monoclinic zirconium(IV) oxide, (Ca_Zr + Cl_O) complex, charge 0, spin 1/2, on the O site with 3 Zr at a mean 2.09 Å, about C1 symmetry, nucleus: Zr with 6 O at 2.06 to 2.19 Å and 1 Cl at 2.48 Å, 4.42 Å from the atom with the most spin / hybrid DFT (HSE06) (remark: this charge is never the stable one; the isotropic part lacks core polarization) / axial ⁹¹Zr hyperfine coupling b (A∥ = a + 2b): -0.67 MHz